Simulation summary

V2LuYO8 (I-4) was studied in GGA-PBEsol, where its elastic modulus C13 equals 105.9 GPa, its elastic modulus C33 equals 225.8 GPa, its elastic modulus C44 equals 58.48 GPa, its isotropic Poisson ratio (VRH) equals 0.327, its polycrystalline longitudinal sound velocity equals 6.334 km/s and its polycrystalline transverse sound velocity equals 3.210 km/s. CsKLi2Se2 (P4mm) was studied in GGA-PBEsol, where its elastic modulus C13 equals 13.37 GPa, its elastic modulus C33 equals 22.78 GPa, its elastic modulus C44 equals 8.41 GPa, its isotropic Poisson ratio (VRH) equals 0.251, its polycrystalline longitudinal sound velocity equals 3.132 km/s and its polycrystalline transverse sound velocity equals 1.806 km/s. BeLiP (R-3m) was studied in GGA-PBEsol, where its elastic modulus C13 equals 26.71 GPa, its elastic modulus C33 equals 118.0 GPa, its elastic modulus C44 equals 46.95 GPa, its isotropic Poisson ratio (VRH) equals 0.184, its polycrystalline longitudinal sound velocity equals 8.452 km/s and its polycrystalline transverse sound velocity equals 5.259 km/s. Within GGA-PBEsol, Ti2CN4 (P-3m1) is found to have an elastic modulus C13 of 134.7 GPa, an elastic modulus C33 of 382.9 GPa, an elastic modulus C44 of 12.76 GPa, an isotropic Poisson ratio (VRH) of 0.428, a polycrystalline longitudinal sound velocity of 7.674 km/s and a polycrystalline transverse sound velocity of 2.715 km/s. Within r²SCAN, CsKCaH4 (I4mm) is found to have an elastic modulus C13 of 7.63 GPa, an elastic modulus C33 of 29.43 GPa, an elastic modulus C44 of 7.84 GPa, an isotropic Poisson ratio (VRH) of 0.230, a polycrystalline longitudinal sound velocity of 3.701 km/s and a polycrystalline transverse sound velocity of 2.192 km/s. IrCu2Zn (I4/mmm) was studied in GGA-PBEsol, where its elastic modulus C13 equals 182.3 GPa, its elastic modulus C33 equals 224.5 GPa, its elastic modulus C44 equals 86.70 GPa, its direction-averaged Drude plasma frequency equals 4.894 eV, its unscreened plasma energy in the basal plane equals 4.928 eV and its bare c-axis plasma frequency ωp,c equals 4.825 eV. AlNaSe2 (P-3m1) was studied in GGA-PBEsol, where its elastic modulus C13 equals 19.60 GPa, its elastic modulus C33 equals 88.61 GPa, its elastic modulus C44 equals 23.44 GPa, its isotropic Poisson ratio (VRH) equals 0.247, its polycrystalline longitudinal sound velocity equals 4.708 km/s and its polycrystalline transverse sound velocity equals 2.727 km/s. Within HSE06, ZnMgNa2As2 (P-4m2) is found to have an elastic modulus C13 of 22.09 GPa, an elastic modulus C33 of 91.86 GPa, an elastic modulus C44 of 13.52 GPa, an isotropic Poisson ratio (VRH) of 0.296, a polycrystalline longitudinal sound velocity of 4.514 km/s and a polycrystalline transverse sound velocity of 2.428 km/s. PbMgCs2S4 (I-42m) was studied in PBEsol+D3, where its elastic modulus C13 equals 8.61 GPa, its elastic modulus C33 equals 87.85 GPa, its elastic modulus C44 equals 10.49 GPa, its isotropic Poisson ratio (VRH) equals 0.279, its polycrystalline longitudinal sound velocity equals 3.087 km/s and its polycrystalline transverse sound velocity equals 1.710 km/s. Within GGA-PBEsol, Be4CdS5 (I-4m2) is found to have an elastic modulus C13 of 65.63 GPa, an elastic modulus C33 of 147.4 GPa, an elastic modulus C44 of 54.07 GPa, an isotropic Poisson ratio (VRH) of 0.272, a polycrystalline longitudinal sound velocity of 6.872 km/s and a polycrystalline transverse sound velocity of 3.846 km/s. Within rVV10, WVS2Te2 (P-6m2) is found to have an elastic modulus C13 of 19.74 GPa, an elastic modulus C33 of 48.73 GPa, an elastic modulus C44 of 15.06 GPa, a maximum site-projected spin moment of 0.691 μB and an isotropic Poisson ratio (VRH) of 0.286. Within BEEF-vdW, LiIrTe2 (R-3m) is found to have an elastic modulus C13 of 25.54 GPa, an elastic modulus C33 of 44.68 GPa, an elastic modulus C44 of 12.02 GPa, an isotropic Poisson ratio (VRH) of 0.301, a polycrystalline longitudinal sound velocity of 3.027 km/s and a polycrystalline transverse sound velocity of 1.615 km/s. Within PBEsol+U+D4, Zn3Se2Te (P3m1) is found to have an elastic modulus C13 of 37.58 GPa, an elastic modulus C33 of 111.2 GPa, an elastic modulus C44 of 22.96 GPa, an isotropic Poisson ratio (VRH) of 0.311, a polycrystalline longitudinal sound velocity of 4.164 km/s and a polycrystalline transverse sound velocity of 2.180 km/s. Within GGA-PBEsol, Zn2BeMgSe4 (P3m1) is found to have an elastic modulus C13 of 37.07 GPa, an elastic modulus C33 of 126.7 GPa, an elastic modulus C44 of 19.34 GPa, an isotropic Poisson ratio (VRH) of 0.321, a polycrystalline longitudinal sound velocity of 4.566 km/s and a polycrystalline transverse sound velocity of 2.344 km/s. Ga2LuAlS6 (R3) was studied in GGA-PBEsol, where its elastic modulus C13 equals 54.81 GPa, its elastic modulus C33 equals 128.0 GPa, its elastic modulus C44 equals 26.15 GPa, its isotropic Poisson ratio (VRH) equals 0.348, its polycrystalline longitudinal sound velocity equals 5.200 km/s and its polycrystalline transverse sound velocity equals 2.511 km/s. Sn2HfS5Se (P3m1) was studied in r2SCAN+D3(BJ), where its elastic modulus C13 equals 10.01 GPa, its elastic modulus C33 equals 30.72 GPa, its elastic modulus C44 equals 9.57 GPa and its isotropic Poisson ratio (VRH) equals 0.229. Within GGA-PBEsol, InLa3S6 (R3) is found to have an elastic modulus C13 of 46.23 GPa, an elastic modulus C33 of 59.47 GPa, an elastic modulus C44 of 16.59 GPa, an isotropic Poisson ratio (VRH) of 0.379, a polycrystalline longitudinal sound velocity of 4.244 km/s and a polycrystalline transverse sound velocity of 1.875 km/s. WTiBaO6 (P312) was studied in GGA-PBEsol, where its elastic modulus C13 equals 53.53 GPa, its elastic modulus C33 equals 100.7 GPa, its elastic modulus C44 equals 30.83 GPa, its isotropic Poisson ratio (VRH) equals 0.333, its polycrystalline longitudinal sound velocity equals 4.966 km/s and its polycrystalline transverse sound velocity equals 2.485 km/s. Li2SrS2 (P-3m1) was studied in rev-vdW-DF2, where its elastic modulus C13 equals 26.69 GPa, its elastic modulus C33 equals 93.21 GPa, its elastic modulus C44 equals 36.30 GPa, its isotropic Poisson ratio (VRH) equals 0.207, its polycrystalline longitudinal sound velocity equals 5.728 km/s and its polycrystalline transverse sound velocity equals 3.481 km/s. CaIrGaZn (R3m) was studied in GGA-PBEsol, where its elastic modulus C13 equals 34.99 GPa, its elastic modulus C33 equals 91.13 GPa, its elastic modulus C44 equals 18.65 GPa, its direction-averaged Drude plasma frequency equals 4.675 eV, its unscreened plasma energy in the basal plane equals 5.504 eV and its bare c-axis plasma frequency ωp,c equals 2.233 eV. Ti5Cu3 (P-4m2) was studied in GGA-PBEsol, where its elastic modulus C13 equals 76.98 GPa, its elastic modulus C33 equals 264.7 GPa, its elastic modulus C44 equals 47.29 GPa, its maximum site-projected spin moment equals 0.280 μB, its isotropic Poisson ratio (VRH) equals 0.306 and its polycrystalline longitudinal sound velocity equals 5.862 km/s. PbCa4Te5 (I4/mmm) was studied in GGA-PBEsol, where its elastic modulus C13 equals 12.48 GPa, its elastic modulus C33 equals 99.01 GPa, its elastic modulus C44 equals 16.17 GPa, its isotropic Poisson ratio (VRH) equals 0.251, its polycrystalline longitudinal sound velocity equals 3.768 km/s and its polycrystalline transverse sound velocity equals 2.174 km/s. CoIr3Sb4S4 (R3) was studied in GGA-PBEsol, where its elastic modulus C13 equals 96.36 GPa, its elastic modulus C33 equals 259.1 GPa, its elastic modulus C44 equals 105.8 GPa, its isotropic Poisson ratio (VRH) equals 0.245, its polycrystalline longitudinal sound velocity equals 5.312 km/s and its polycrystalline transverse sound velocity equals 3.086 km/s. MgAg2SnSe4 (I-42m) was studied in HSEsol, where its elastic modulus C13 equals 46.33 GPa, its elastic modulus C33 equals 66.56 GPa, its elastic modulus C44 equals 20.16 GPa, its isotropic Poisson ratio (VRH) equals 0.375, its polycrystalline longitudinal sound velocity equals 3.690 km/s and its polycrystalline transverse sound velocity equals 1.651 km/s.